Calculated properties

monoclinic C4H8CuN2O6 (space group P21/c) / r2SCAN+rVV10 / nearest neighbours (N–H): 1.02 Å / nearest neighbours (H–C): 1.10 Å / nearest neighbours (C–O): 1.24 Å / nearest neighbours (Cu–O): 1.95 Å
rhombohedral SnCaI (space group R-3m) / r2SCAN+rVV10 / hole mass (in the ab plane): 0.68 m_e / hole mass (along c): 0.33 m_e
triclinic V2Se3 (space group P-1) / r2SCAN / log moment slope with log volume: 0.40 / hydrostatic bulk modulus: 66.7 GPa
rhombohedral GaZn8Pt6 (space group R-3) / r2SCAN / plasma frequency: 5.84 eV / rms Fermi velocity: 7.82 ×10⁵ m/s / resistivity times mean free path: 11.9 ×10⁻¹⁶ Ω m² / lowest plasma frequency: 5.52 eV / highest plasma frequency: 6.00 eV / resistivity times mean free path along best axis: 11.4 ×10⁻¹⁶ Ω m²
Ba2SrPd4Sn3 (space group P-4m2) / r2SCAN / electrons per atom (filled shells, Sn 5p): 3.2 / band centre from the Fermi level (filled shells, Sn 5p): -2.26 eV
monoclinic Ti6C3O2 (space group C2/m) / r2SCAN / mean Bader basin volume (Ti): 9.8 Å³ / mean Bader basin volume (C): 12.7 Å³ / mean Bader basin volume (O): 10.8 Å³
monoclinic C7H7N3O2 (space group Pc) / r2SCAN+rVV10 shifted to the HSE06 gap / refractive index at 589 nm (at 24° from a): 1.74 / refractive index at 589 nm (along b): 3.57 / refractive index at 589 nm (at 17° from c): 4.91
tetragonal Ni3MgSc2 (space group P4/mmm) / r2SCAN / quadrupole coupling size (Mg): 0.240 MHz / highest NQR line (Mg): 0.072 MHz